Calculated properties

Q: What does SevenNet-l3i5 (machine-learned potential) give for BeMg4Se3Te2 [Imm2]?
A: The polycrystalline shear modulus in the Voigt-Reuss-Hill approximation is 17.82 GPa, the Hill Young's modulus E<sub>H</sub> is 46.70 GPa, the polycrystalline Poisson's ratio ν (Hill average) is 0.310, the v<sub>L</sub> (polycrystal) is 4.242 km/s, the v<sub>t</sub> (polycrystal) is 2.226 km/s and the θ<sub>D</sub> from elastic constants is 245.2 K.

Task: estimate the PET-MAD-S 1.6 (machine-learned potential) result for ZnTiCl6 [R-3].
Answer: polycrystalline shear modulus in the Voigt-Reuss-Hill approximation 21.50 GPa, Hill Young's modulus E<sub>H</sub> 52.99 GPa, elastic stiffness c11 54.46 GPa, elastic stiffness c12 12.68 GPa, elastic stiffness c13 22.21 GPa and elastic stiffness c33 84.11 GPa

Q: What does EAM (force field) give for the Zr-Ta compound Zr<sub>2</sub>Ta<sub>5</sub> [I4/mmm]?
A: The polycrystalline shear modulus in the Voigt-Reuss-Hill approximation is 55.84 GPa, the Hill Young's modulus E<sub>H</sub> is 150.4 GPa, the elastic stiffness c11 is 232.2 GPa, the elastic stiffness c12 is 141.3 GPa, the elastic stiffness c13 is 140.0 GPa and the elastic stiffness c33 is 178.2 GPa.

Q: What does DFT (PBEsol) give for CrSO4 [C2/c]?
A: The polycrystalline shear modulus in the Voigt-Reuss-Hill approximation is 14.82 GPa, the Hill Young's modulus E<sub>H</sub> is 35.03 GPa, the largest on-site spin moment is 3.625 μB, the median photon energy hν for optical transitions is 9.711 eV, the polycrystalline Poisson's ratio ν (Hill average) is 0.182 and the v<sub>L</sub> (polycrystal) is 3.598 km/s.

Task: estimate the MACE-MPA-0 (machine-learned potential) result for Au7Cu [Fmmm].
Answer: polycrystalline shear modulus in the Voigt-Reuss-Hill approximation 19.85 GPa, Hill Young's modulus E<sub>H</sub> 56.76 GPa, polycrystalline Poisson's ratio ν (Hill average) 0.430, v<sub>L</sub> (polycrystal) 3.062 km/s, v<sub>t</sub> (polycrystal) 1.076 km/s and θ<sub>D</sub> from elastic constants 140.3 K

Task: estimate the SevenNet-0+D3(BJ) (machine-learned potential) result for cesium barium zinc selenide (Cs<sub>2</sub>BaZn<sub>2</sub>Se<sub>4</sub>) [C2/m].
Answer: polycrystalline shear modulus in the Voigt-Reuss-Hill approximation 10.80 GPa, Hill Young's modulus E<sub>H</sub> 27.44 GPa, polycrystalline Poisson's ratio ν (Hill average) 0.271, v<sub>L</sub> (polycrystal) 2.662 km/s, v<sub>t</sub> (polycrystal) 1.493 km/s and θ<sub>D</sub> from elastic constants 155.2 K

Task: estimate the PET-MAD-S 1.6 (machine-learned potential) result for yttrium tin nitride (Y<sub>2</sub>SnN) [P6<sub>3</sub>/mmc].
Answer: polycrystalline shear modulus in the Voigt-Reuss-Hill approximation 56.94 GPa, Hill Young's modulus E<sub>H</sub> 142.3 GPa, elastic stiffness c11 158.0 GPa, elastic stiffness c12 62.78 GPa, elastic stiffness c13 54.35 GPa and elastic stiffness c33 197.8 GPa

Task: estimate the PET-OMat-S (machine-learned potential) result for the Mg-Y-Sn compound Mg<sub>2</sub>Y<sub>3</sub>Sn [P-3m1].
Answer: polycrystalline shear modulus in the Voigt-Reuss-Hill approximation 21.63 GPa, Hill Young's modulus E<sub>H</sub> 56.27 GPa, elastic stiffness c11 94.41 GPa, elastic stiffness c12 30.93 GPa, elastic stiffness c13 17.19 GPa and elastic stiffness c33 104.3 GPa

Q: What does BEEF-vdW give for RuGeO<sub>4</sub> [Cmmm]?
A: The polycrystalline shear modulus in the Voigt-Reuss-Hill approximation is 102.7 GPa, the Hill Young's modulus E<sub>H</sub> is 264.5 GPa, the polycrystalline Poisson's ratio ν (Hill average) is 0.287, the v<sub>L</sub> (polycrystal) is 7.400 km/s, the v<sub>t</sub> (polycrystal) is 4.042 km/s and the θ<sub>D</sub> from elastic constants is 613.6 K.

Q: What does PET-OMAD-S (machine-learned potential) give for InSH [P-6m2] (at the lattice parameters of ScSH)?
A: The polycrystalline shear modulus in the Voigt-Reuss-Hill approximation is 28.76 GPa, the Hill Young's modulus E<sub>H</sub> is 82.14 GPa, the elastic stiffness c11 is 225.0 GPa, the elastic stiffness c12 is 192.1 GPa, the elastic stiffness c13 is 143.4 GPa and the elastic stiffness c33 is 303.1 GPa.

Q: What does PET-OMAD-S (machine-learned potential) give for Zr<sub>4</sub>Ta<sub>4</sub>SiGe<sub>3</sub> [Pm]?
A: The polycrystalline shear modulus in the Voigt-Reuss-Hill approximation is 79.86 GPa, the Hill Young's modulus E<sub>H</sub> is 203.3 GPa, the polycrystalline Poisson's ratio ν (Hill average) is 0.273, the v<sub>L</sub> (polycrystal) is 4.982 km/s, the v<sub>t</sub> (polycrystal) is 2.783 km/s and the θ<sub>D</sub> from elastic constants is 352.5 K.

Task: estimate the MACE-MPA-0 (machine-learned potential) result for Mg2Al2O5 [P63/mmc].
Answer: polycrystalline shear modulus in the Voigt-Reuss-Hill approximation 54.52 GPa, Hill Young's modulus E<sub>H</sub> 147.5 GPa, elastic stiffness c11 240.3 GPa, elastic stiffness c12 171.2 GPa, elastic stiffness c13 98.77 GPa and elastic stiffness c33 288.4 GPa

Q: What does PET-OMat-S (machine-learned potential) give for V4Mo [R-3m]?
A: The polycrystalline shear modulus in the Voigt-Reuss-Hill approximation is 26.11 GPa, the Hill Young's modulus E<sub>H</sub> is 74.79 GPa, the elastic stiffness c11 is 217.1 GPa, the elastic stiffness c12 is 159.4 GPa, the elastic stiffness c13 is 172.2 GPa and the elastic stiffness c33 is 208.7 GPa.

Task: estimate the PET-OMAD-S (machine-learned potential) result for MgCu2GeSe4 [I-4].
Answer: polycrystalline shear modulus in the Voigt-Reuss-Hill approximation 22.83 GPa, Hill Young's modulus E<sub>H</sub> 60.98 GPa, elastic stiffness c11 79.36 GPa, elastic stiffness c12 51.43 GPa, elastic stiffness c13 52.76 GPa and elastic stiffness c33 82.90 GPa

Task: estimate the PET-MAD-S 1.6 (machine-learned potential) result for Sc<sub>2</sub>PSe [Pmmn].
Answer: polycrystalline shear modulus in the Voigt-Reuss-Hill approximation 54.82 GPa, Hill Young's modulus E<sub>H</sub> 134.5 GPa, polycrystalline Poisson's ratio ν (Hill average) 0.227, v<sub>L</sub> (polycrystal) 6.058 km/s, v<sub>t</sub> (polycrystal) 3.602 km/s and θ<sub>D</sub> from elastic constants 440.1 K

Q: What does PET-OMat-S (machine-learned potential) give for Li2PbSnS2Se2 [P-421m]?
A: The polycrystalline shear modulus in the Voigt-Reuss-Hill approximation is 12.11 GPa, the Hill Young's modulus E<sub>H</sub> is 31.68 GPa, the maximum phonon frequency at Γ (simulation cell) is 354.6 cm-1, the total energy with respect to the C2-ordered phase is -8.797 meV per atom, the polycrystalline Poisson's ratio ν (Hill average) is 0.308 and the v<sub>L</sub> (polycrystal) is 3.125 km/s.

Q: What does DFT (PBEsol) give for zinc lead telluride (Zn<sub>3</sub>PbTe<sub>4</sub>) [P-43m] (at the lattice parameters of Cd<sub>3</sub>PbTe<sub>4</sub>)?
A: The polycrystalline shear modulus in the Voigt-Reuss-Hill approximation is 7.50 GPa, the Hill Young's modulus E<sub>H</sub> is 19.92 GPa, the elastic stiffness c11 is 32.04 GPa, the elastic stiffness c12 is 12.95 GPa, the elastic stiffness c44 is 6.38 GPa and the polycrystalline Poisson's ratio ν (Hill average) is 0.328.

Q: What does HSE06 hybrid DFT give for lithium nickel nitride (Li<sub>4</sub>NiN<sub>2</sub>) [Immm] (remark: not the ground state)?
A: The polycrystalline shear modulus in the Voigt-Reuss-Hill approximation is 27.09 GPa, the Hill Young's modulus E<sub>H</sub> is 69.43 GPa, the largest on-site spin moment is 1.355 μB, the polycrystalline Poisson's ratio ν (Hill average) is 0.281, the v<sub>L</sub> (polycrystal) is 6.378 km/s and the v<sub>t</sub> (polycrystal) is 3.518 km/s.

Task: estimate the PET-OMat-S (machine-learned potential) result for Ir<sub>3</sub>Se<sub>2</sub>Te<sub>4</sub> [C2/m].
Answer: polycrystalline shear modulus in the Voigt-Reuss-Hill approximation 42.78 GPa, Hill Young's modulus E<sub>H</sub> 110.6 GPa, polycrystalline Poisson's ratio ν (Hill average) 0.292, v<sub>L</sub> (polycrystal) 3.825 km/s, v<sub>t</sub> (polycrystal) 2.071 km/s and θ<sub>D</sub> from elastic constants 241.8 K

Q: What does MACE-MPA-0 (machine-learned potential) give for barium strontium oxide (BaSr<sub>5</sub>O<sub>6</sub>) [C2/m]?
A: The polycrystalline shear modulus in the Voigt-Reuss-Hill approximation is 51.83 GPa, the Hill Young's modulus E<sub>H</sub> is 128.5 GPa, the polycrystalline Poisson's ratio ν (Hill average) is 0.239, the v<sub>L</sub> (polycrystal) is 5.450 km/s, the v<sub>t</sub> (polycrystal) is 3.191 km/s and the θ<sub>D</sub> from elastic constants is 400.1 K.

Task: estimate the MACE-MPA-0 (machine-learned potential) result for the Cu-Pd-In-Sn compound Cu<sub>2</sub>Pd<sub>2</sub>In<sub>3</sub>Sn [Pmm2].
Answer: polycrystalline shear modulus in the Voigt-Reuss-Hill approximation 20.73 GPa, Hill Young's modulus E<sub>H</sub> 56.79 GPa, polycrystalline Poisson's ratio ν (Hill average) 0.370, v<sub>L</sub> (polycrystal) 3.363 km/s, v<sub>t</sub> (polycrystal) 1.528 km/s and θ<sub>D</sub> from elastic constants 193.0 K

Task: estimate the rVV10 result for C<sub>20</sub>H<sub>16</sub>Cl<sub>4</sub>Cu<sub>4</sub>As<sub>4</sub> [P-1].
Answer: polycrystalline shear modulus in the Voigt-Reuss-Hill approximation 4.24 GPa, Hill Young's modulus E<sub>H</sub> 11.44 GPa and polycrystalline Poisson's ratio ν (Hill average) 0.349

Task: estimate the DFT (PBEsol) result for CsNa<sub>2</sub>AsSe<sub>4</sub> [I-42m] (at the lattice parameters of CsNa<sub>2</sub>SbSe<sub>4</sub>).
Answer: polycrystalline shear modulus in the Voigt-Reuss-Hill approximation 7.53 GPa, Hill Young's modulus E<sub>H</sub> 19.40 GPa, elastic stiffness c11 31.89 GPa, elastic stiffness c12 13.02 GPa and elastic stiffness c13 8.36 GPa

Q: What does Stillinger-Weber (force field) give for Hg3Zn3S2Se4 [P3m1]?
A: The polycrystalline shear modulus in the Voigt-Reuss-Hill approximation is 25.84 GPa, the Hill Young's modulus E<sub>H</sub> is 68.50 GPa, the elastic stiffness c11 is 106.2 GPa, the elastic stiffness c12 is 50.39 GPa, the elastic stiffness c13 is 43.71 GPa and the elastic stiffness c33 is 101.2 GPa.

Q: What does PET-OMat-S+D3(BJ) (machine-learned potential) give for sodium gallium selenide (NaGaSe<sub>2</sub>) [Ibam]?
A: The polycrystalline shear modulus in the Voigt-Reuss-Hill approximation is 15.83 GPa, the Hill Young's modulus E<sub>H</sub> is 40.92 GPa and the polycrystalline Poisson's ratio ν (Hill average) is 0.293.

Q: What does PET-OMat-S (machine-learned potential) give for Ti5WCo4 [P4/mmm]?
A: The polycrystalline shear modulus in the Voigt-Reuss-Hill approximation is 53.80 GPa, the Hill Young's modulus E<sub>H</sub> is 145.0 GPa, the elastic stiffness c11 is 227.2 GPa, the elastic stiffness c12 is 148.1 GPa, the elastic stiffness c13 is 121.5 GPa and the elastic stiffness c33 is 200.1 GPa.

Task: estimate the MACE-MPA-0 (machine-learned potential) result for barium palladium platinum oxide (BaPdPt<sub>2</sub>O<sub>6</sub>) [Cmmm].
Answer: polycrystalline shear modulus in the Voigt-Reuss-Hill approximation 48.38 GPa, Hill Young's modulus E<sub>H</sub> 130.0 GPa, polycrystalline Poisson's ratio ν (Hill average) 0.343, v<sub>L</sub> (polycrystal) 4.732 km/s, v<sub>t</sub> (polycrystal) 2.312 km/s and θ<sub>D</sub> from elastic constants 325.6 K

Task: estimate the PET-MAD-S 1.6+D3(BJ) (machine-learned potential) result for Rn [P6<sub>3</sub>/mmc].
Answer: polycrystalline shear modulus in the Voigt-Reuss-Hill approximation 0.95 GPa, Hill Young's modulus E<sub>H</sub> 2.62 GPa, ΔE vs. FCC -2.61 meV per atom and polycrystalline Poisson's ratio ν (Hill average) 0.377

Q: What does MACE-MPA-0 (machine-learned potential) give for the Mn-Pt-Pd-Ni compound Mn<sub>5</sub>Pt<sub>2</sub>PdNi<sub>2</sub> [P4/mmm]?
A: The polycrystalline shear modulus in the Voigt-Reuss-Hill approximation is 52.89 GPa, the Hill Young's modulus E<sub>H</sub> is 143.8 GPa, the elastic stiffness c11 is 214.7 GPa, the elastic stiffness c12 is 128.0 GPa, the elastic stiffness c13 is 164.5 GPa and the elastic stiffness c33 is 187.3 GPa.

Task: estimate the PET-OMat-S (machine-learned potential) result for Hf2MnRh [P4/mmm].
Answer: polycrystalline shear modulus in the Voigt-Reuss-Hill approximation 75.17 GPa, Hill Young's modulus E<sub>H</sub> 196.9 GPa, elastic stiffness c11 288.3 GPa, elastic stiffness c12 114.7 GPa, elastic stiffness c13 108.7 GPa and elastic stiffness c33 312.3 GPa

Task: estimate the SevenNet-0 (machine-learned potential) result for titanium cobalt silicide (Ti<sub>2</sub>CoSi<sub>2</sub>) [P4/mbm].
Answer: polycrystalline shear modulus in the Voigt-Reuss-Hill approximation 66.08 GPa, Hill Young's modulus E<sub>H</sub> 174.6 GPa, elastic stiffness c11 239.9 GPa, elastic stiffness c12 146.2 GPa, elastic stiffness c13 121.2 GPa and elastic stiffness c33 216.4 GPa

Task: estimate the PET-OMat-S (machine-learned potential) result for Sr<sub>2</sub>CaNAs [P4/mmm].
Answer: polycrystalline shear modulus in the Voigt-Reuss-Hill approximation 41.04 GPa, Hill Young's modulus E<sub>H</sub> 97.51 GPa, elastic stiffness c11 113.3 GPa, elastic stiffness c12 12.73 GPa, elastic stiffness c13 25.32 GPa and elastic stiffness c33 116.3 GPa